DFT results

With r2SCAN on HSE06 geometries, we obtain for the point defect Zn(Zr) in monoclinic zirconium(IV) oxide (charge -1, spin 1/2, about C1 symmetry, nucleus: O with 3 Zr at 2.07 to 2.18 Å, 2.39 Å from the atom with the most spin) (remark: this charge is never the stable one; in a test radical the isotropic part was over 25% off the all-electron value) an isotropic ¹⁷O hyperfine constant A_iso of -38.5 MHz and an anisotropic ¹⁷O hyperfine coupling constant b (A∥ = a + 2b) of -30.5 MHz.

Calculations on F on O's site next to In on Hf's site in monoclinic HfO2 (space group P21/c) (charge -1, spin 1/2, on the O site with 3 Hf at a mean 2.08 Å, about C1 symmetry, nucleus: O with 3 Hf at 2.10 to 2.16 Å and 1 In at 2.33 Å, 2.33 Å from the atom with the most spin) with DFT-HSE06 (remark: this charge is never the stable one) yield an isotropic ¹⁷O hyperfine constant A_iso of -118 MHz, an anisotropic ¹⁷O hyperfine coupling constant b (A∥ = a + 2b) of -6.40 MHz, a quadrupolar coupling constant χ of oxygen-17 of -0.54 MHz, a ηQ of 0.24, a spin-up minus spin-down electron count in the atom's Voronoi cell of 0.075 electrons and an atomic s spin population ρs (PAW sphere) of 0.013 electrons.

Calculations on Ta(Hf)–Y(Hf) in hafnium zirconate (HfZrO4) (space group Pc, monoclinic) (polar orthorhombic phase, Hf and Zr in alternate (001) planes, charge +1, spin 1/2, about C1 symmetry, nucleus: O with 1 Hf at 2.03 Å, 1 Zr at 2.14 Å, 1 O at 2.33 Å and 1 Y at 2.42 Å, 2.33 Å from the atom with the most spin) with r2SCAN on HSE06 geometries (remark: a lower, rearranged state exists; in a test radical the isotropic part was over 25% off the all-electron value) yield an isotropic ¹⁷O hyperfine constant A_iso of -58.0 MHz and an anisotropic ¹⁷O hyperfine coupling constant b (A∥ = a + 2b) of -58.5 MHz.

Calculations on N(O)–v(Al) in theta-aluminum(III) oxide (space group C2/m, monoclinic) (charge +1, spin 1/2, on the Al site with 4 O at a mean 1.77 Å and the O site with 3 Al at a mean 1.83 Å, about C1 symmetry, nucleus: O with 3 Al at 1.76 to 1.89 Å, 2.48 Å from the atom with the most spin) with DD-PBE0 on HSE06 geometries yield an isotropic ¹⁷O hyperfine constant A_iso of -4.83 MHz, an anisotropic ¹⁷O hyperfine coupling constant b (A∥ = a + 2b) of -1.90 MHz, a quadrupolar coupling constant χ of oxygen-17 of 3.03 MHz and a spin-up minus spin-down electron count in the atom's Voronoi cell of 0.008 electrons.